Computed values

Formula & Symmetry & Method & K$_0$ [GPa] \\
\hline
AgGdBaTe$_3$ & #63 & DFT (r2SCAN) & 37 \\